Simulation summary

α-cristobalite SiO2(101) slab with 4.9 single Si–OH groups per square nanometer of surface, reaction Sn-O-H* + SiH(NMe2)3 → Sn-O-SiH(NMe2)2* + HNMe2 (next cycle's ligand exchange; following O-H* + SnCl4 → O-SnCl3* + HCl and then O-SnCl3* + H2O → O-SnCl2(OH)* + HCl and then O-SnCl2(OH)* + H2O → O-SnCl(OH)2* + HCl and then O-SnCl(OH)2* + H2O → O-Sn(OH)3* + HCl; the grafted Sn is bonded to one O and one OH of the surface), 1.63 nm² cell by r²SCAN+rVV10 (remark: the starting surface has a lower form) -> zero-point energy correction to the activation barrier from the adsorbed state -0.03 eV, ΔE_ZPE of the TS, referenced to infinitely separated reactants 0.03 eV, zero-point contribution to the reaction energy, with reactants and products each at infinite separation 0.00 eV